| compound | symmetry | theory | result |
|---|---|---|---|
| hexagonal Zn₂Co₃O₈ | P6₃mc, No. 186 | r2SCAN+U | in-plane (ab) hole effective mass 8.1 m_e; c-axis hole effective mass 15 m_e |
| tetragonal SrAu₄ | I4/mmm, No. 139 | r2SCAN | average interband ε₂ between 800 and 2500 nm 28 |
| tetragonal La₂Pd₄As₃P | P4̄m2, No. 115 | r2SCAN | unscreened free-electron (Drude) plasma energy 3.83 eV; smallest eigenvalue of the unscreened plasma frequency tensor 2.71 eV; position of the lowest plasmon resonance 14.66 eV; solar absorptance αs (opaque) 46 %; light transmittance τv of a 10 nm layer 32 %; hyperbolic bandwidth 0.00 eV |
| tetragonal Mg₂Au₂Bi | P4/mbm, No. 127 | r2SCAN | CIE 1976 lightness 89; a* value 0.00; b* value 0.00; C*ab 0.00 |
| monoclinic C₁₄H₁₆N₂NiO₆ | P2₁/c, No. 14 | r2SCAN+rVV10 | site-projected magnetic moment of N 0.04 μ_B; site-projected magnetic moment of Ni 1.66 μ_B |
| tetragonal La₂YScO | P4/mmm, No. 123 | r2SCAN+rVV10 | mean La Bader volume 30.3 Å3; mean Y Bader volume 24.4 Å3; mean Sc Bader volume 29.1 Å3; mean O Bader volume 12.9 Å3 |
| monoclinic CaSc₂Zr₃N₆ | C2/m, No. 12 | r2SCAN | single-crystal elastic constant C44 169 GPa; single-crystal elastic constant C55 161 GPa; single-crystal elastic constant C66 157 GPa; single-crystal elastic constant C15 9.6 GPa; single-crystal elastic constant C25 -1.4 GPa; single-crystal elastic constant C35 4.9 GPa |
| triclinic C₁₀H₁₁ClN₂O₂S | P1̄, No. 2 | r2SCAN+rVV10 | electron effective mass at 6° from [11̄1̄] 6.2 m_e; electron effective mass at 24° from [101] 17 m_e; electron effective mass at 28° from [111̄] 35 m_e |
| orthorhombic Tm₃Ir | Pnma, No. 62 | r2SCAN | single-crystal elastic constant C44 19.3 GPa; single-crystal elastic constant C55 37.4 GPa; single-crystal elastic constant C66 41.5 GPa |
| orthorhombic CrCoIr₂ | Pmm2, No. 25 | r2SCAN | absolute local spin moment on Cr including SOC 2.23 μ_B; absolute local spin moment on Co including SOC 1.87 μ_B; absolute local spin moment on Ir including SOC 0.43 μ_B; net spin moment μS from a spin-orbit calculation 0.27 μB per formula unit |
| orthorhombic Cs₂UF₆ | Immm, No. 71 | r2SCAN+U | V/N 21.2 Å^3/atom |
| orthorhombic Rb₂SnO₃ | Cmcm, No. 63 | r2SCAN | valence-band separation Ev1 − Ev2 0.08 eV |
| Gd3(BO3)2F3 | C2/c | r2SCAN | E_VBM − E_VBM(opposite spin) 0.01 eV; E_CBM(opposite spin) − E_CBM 0.20 eV |
| Sc4CoGa | C2/c | r2SCAN | distance between the nearest scandium and cobalt atoms 2.63 Å; distance between the nearest scandium and gallium atoms 2.90 Å |
| monoclinic YIrGa₃ | P2₁/m, No. 11 | r2SCAN | PDOS(EF) of yttrium 4d orbitals per eV per atom of Y 0.59; PDOS(EF) of iridium 5d orbitals per eV per atom of Ir 0.43; PDOS(EF) of gallium 4s orbitals per eV per atom of Ga 0.044; PDOS(EF) of gallium 4p orbitals per eV per atom of Ga 0.24 |
| orthorhombic PtAuZn | Amm2, No. 38 | r2SCAN | interband ε2 at 0.5 eV 26; interband ε2 at 0.75 eV 31; interband ε2 at 1 eV 36; interband ε2 at 1.25 eV 33; interband ε2 at 1.5 eV 25; interband ε2 at 2 eV 17 |